Pb(Tl) (6-fold site) in Cl9Nb2S4Tl5 (space group Immm, no. 71) (1 in 10) was studied in r2SCAN, where its substitutional energy equals 1.03 eV.
Sr(Mg) in Co2MgP2 (space group I4/mmm, no. 139) (1 in 5) was studied in PET-OMat-S (machine-learned potential), where its substitutional energy equals -0.32 eV.
P(Si) (site 3 of 4) in Ge5Si2 (space group Cm, no. 8) (1 in 12) was studied in r2SCAN+SOC (remark: doubtful: it includes the strain energy of another functional's geometry), where its substitutional energy equals 0.61 eV.
Ge substituting for Bi in LaYBi2 (space group R-3m) (1 in 14) was studied in PBEsol, where its substitutional energy equals 0.74 eV.
Y(Sb) in rhombohedral Sb2Te3 (1 in 14) was studied in MS-B86bl (remark: doubtful: it includes the strain energy of another functional's geometry), where its substitutional energy equals -3.23 eV.
Within HSE06, S(Se) in Ge3SeTe2 (space group P3m1, no. 156) (1 in 4) (remark: doubtful: it includes the strain energy of another functional's geometry) is found to have a substitutional energy of 0.20 eV.
Within r2SCAN, W(V) (site 1 of 2) in CaO8V2Zr (space group I-4m2, no. 119) (1 in 6) (remark: doubtful) is found to have a substitutional energy of 2.36 eV.
Within BLYP, P(N) (2-fold site) in F5KN2O2S (space group P2_1/m, no. 11) (1 in 8) (remark: doubtful: it includes the strain energy of another functional's geometry) is found to have a substitutional energy of -0.96 eV.